Crystal & Symmetry & Functional & Elastic stiffness C11 [GPa] & Elastic stiffness C12 [GPa] & Elastic stiffness C44 [GPa] \\
\hline
Zr$_{4}$Co$_{7}$Ge$_{6}$ & Im$\bar{3}$m & r²SCAN & 286 & 103 & 117 \\